1. stannite copper cadmium tin selenide (I-42m, no. 121), substitutional ruthenium on the tin site, 1 in 4: LDA total magnetization of the cell 0.010 Bohr magnetons, max. atomic spin moment m_s 0.001 Bohr magnetons
2. TiSnPt2Se8 (C2/m, no. 12), neutral vacant selenium site (site 4 of 4), 24-atom cell, from the pure elements: rVV10 (remark: doubtful: it relaxed to a cell whose proportions differ from the given one's by over 8%) formation energy E_f 0.92 eV
3. Hf2RuPdBi2 (Fdd2, no. 43), substitutional platinum on the palladium site, 1 in 4: r2SCAN unit-cell parameter a 9.080 Å, b lattice parameter 9.096 Å, lattice parameter c 12.80 Å, average nearest-neighbor distance at the 8-coordinate dopant site 2.806 Å, relative variation of the volume per atom 0.142 %
4. Y4FeGa12 (Im-3m), neutral Y interstitial, 34-atom cell: PBEsol (remark: doubtful) total magnetization of the cell 0.000 Bohr magnetons
5. zirconium(II) iodide (ZrI2), substitutional chlorine on the iodine site (site 1 of 2) in a sheet, 1 in 24: SevenNet-0 (machine-learned potential) energy of substitution -0.85 eV
6. Sr5Pd2Ag (Fmmm): r2SCAN unit-cell parameter a 11.66 Å, b lattice parameter 11.66 Å, lattice parameter c 15.55 Å
7. (001)-oriented YGe surface (I4_1/amd, no. 141), 10.6 Å film: r2SCAN density of states N(E) averaged over approximately E_F ± 0.2 eV 0.698 states/eV per atom
8. SnTe3 (P4/nmm): r2SCAN formation energy -0.08 eV atom⁻¹
9. NiAsO4 (I4_1md, no. 109): PBEsol magnetic moment 0.16 μ_B/atom
10. La3AuAg3 (Imm2), (100) surface, 5.6 Å film: PBEsol work function 3.33 eV
11. (100)-oriented HfCoPt2 surface (I4/mmm, no. 139), 3.9 Å film: HSE06 (remark: doubtful) work function 4.52 eV
12. chalcopyrite ZnSiP2 (I-42d), Pt substituting for Zn, 1 in 8: r2SCAN unit-cell parameter a 5.358 Å, lattice parameter c 10.49 Å, average nearest-neighbor distance at the 4-coordinate dopant site 2.329 Å, relative variation of the volume per atom -0.255 %